Hf2Ir5Pt intermetallic [Pbam]; DFT-r2SCAN; N_5d(E_F) of Hf in states/(eV·Hf atom): 0.20; N_5d(E_F) of Ir in states/(eV·Ir atom): 0.52; N_5d(E_F) of Pt in states/(eV·Pt atom): 0.26
Mg2CoSn2 intermetallic [C2/c]; DFT-r2SCAN; N_3d(E_F) of Co in states/(eV·Co atom): 1.08; N_5s(E_F) of Sn in states/(eV·Sn atom): 0.036; N_5p(E_F) of Sn in states/(eV·Sn atom): 0.50
Ba7Nb6O21 (barium niobium oxide) [R-3m]; DFT-r2SCAN; N_5d(E_F) of Ba in states/(eV·Ba atom): 0.017; N_4d(E_F) of Nb in states/(eV·Nb atom): 0.57; N_2p(E_F) of O in states/(eV·O atom): 0.028
Tl3ScPu3S8 [R-3m]; r²SCAN+rVV10; N_6s(E_F) of Tl in states/(eV·Tl atom): 0.004; N_6p(E_F) of Tl in states/(eV·Tl atom): 0.017; N_3d(E_F) of Sc in states/(eV·Sc atom): 0.006; N_6d(E_F) of Pu in states/(eV·Pu atom): 0.033; N_5f(E_F) of Pu in states/(eV·Pu atom): 2.44; N_3p(E_F) of S in states/(eV·S atom): 0.025